DFT results

AgLi7O4 (silver lithium oxide) (Cm) (same cell size and shape as NaLi7O4) was studied in DFT (PBEsol), where its calculated minimum direct energy gap equals 2.195 eV.
HfWO5 (hafnium tungsten oxide) (I4mm) was studied in DFT (PBE), where its cell volume per atom equals 19.6 Å3/atom.
FeCoAgPb intermetallic (F-43m) (under an applied pressure of 6 GPa) was studied in DFT (PBEsol) (remark: doubtful), where its near-Fermi-level density of states (DOS, window half-width ≈ 0.2 eV) equals 0.541 states/eV per atom and its degree of spin polarisation around EF equals -25.74 %.
CoAuSn8 intermetallic (C222) was studied in SevenNet-0 (machine-learned potential), where its K0 equals 52 GPa.
Within WC, Fe7W intermetallic (Im-3m) is found to have a net magnetization of 1.71 μB per atom.
ordered Sn0.5Si0.5O2 (P21) was studied in DFT (PBE) (remark: doubtful), where its mh* (harmonic average over directions) equals 5.385 mₑ.
Within DFT-LDA, GeSi3C3Sn (Pm) (at 2.5 GPa) is found to have a longest C–neighbour distance in the first coordination sphere of 1.937 Å and a ΔV/V of -1.608 %.
B2NAs (P-6m2) was studied in DFT-LDA, where its calculated E_gap equals 0.00 eV.
Zr4CoIr3Sb4 (zirconium cobalt iridium antimonide) (P-43m) was studied in DFT-LDA, where its isotropic Poisson ratio (VRH) equals 0.303, its aggregate compressional wave velocity VP equals 5.214 km s⁻¹, its transverse acoustic velocity vT in polycrystalline form equals 2.773 km s⁻¹ and its θD from elastic constants equals 340.9 K.
Mo3CrN4 (molybdenum chromium nitride) (P-3m1) (-0.8% [1-100] uniaxial strain) was studied in DFT (PBEsol), where its calculated E_gap equals 0.00 eV.
Within LDA (VWN), La2FeScO6 (lanthanum iron scandium oxide) (R-3) is found to have a near-Fermi-level density of states (DOS, window half-width ≈ 0.2 eV) of 0.534 states/eV per atom, a degree of spin polarisation around EF of -5.83 % and a highest spin moment of any atom of 3.456 μ_B.
CdIn intermetallic (P-6m2) was studied in r2SCAN meta-GGA, where its cell volume per atom equals 24.4 Å3/atom.